Simulation summary

Pt3PdSi2Ge2 in Pm, monoclinic, (1,1) superlattice by GGA-PBEsol => mean distance from Si to its 8 nearest neighbours 2.640 Å, mean distance from Ge to its 8 nearest neighbours 2.646 Å